RhPd3Te6 (space group #146), v_Te (q = 0) defect (site 1 of 2), supercell of 30 atoms
functional: DFT-HSE06
DOS within ~0.4 eV of EF: 0.442 states/eV per atom

Ru3Rh2CoAl6 (space group #12), Pt_Ru defect (site 1 of 2), 1 of 6 replaced
functional: SOGGA
DOS within ~0.4 eV of EF: 0.304 states/eV per atom

Ag9In2Ga (space group P4/mmm), neutral He interstitial, 24-atom cell
functional: MS0
DOS within ~0.4 eV of EF: 0.284 states/eV per atom

La8GeTe4S3 (space group #166), v_La (q = 0) defect (next to 3 S and 3 Te), supercell of 32 atoms
functional: BEEF-vdW
DOS within ~0.4 eV of EF: 0.545 states/eV per atom